First-principles data

Crystal  Symmetry  Case  Functional  Remark  Isotropic ²⁷Al hyperfine coupling a [MHz]  Axial ²⁷Al hyperfine coupling b (A∥ = a + 2b) [MHz]
wurtzite AlN  P6$_3$mc  substitutional Sb on the N site (Sb$_{N}$), charge +1, spin 1/2, about C3v symmetry, nucleus: Al with 4 N at 1.88 to 1.89 Å, 4.56 Å from the atom with the most spin, mean of 6 alike  r2SCAN on HSE06 geometries  the isotropic part lacks core polarization  0.69  0.39
α-Al$_2$O$_3$  R$\bar{3}$c  Ge–N complex (Ge$_{Al}$–N$_{O}$), charge +1, spin 1/2, about C1 symmetry, nucleus: Al with 5 O at 1.82 to 2.01 Å and 1 N at 2.10 Å, 2.1 Å from the atom with the most spin  DD-PBE0 on HSE06 geometries  the isotropic part lacks core polarization  0.47  3.82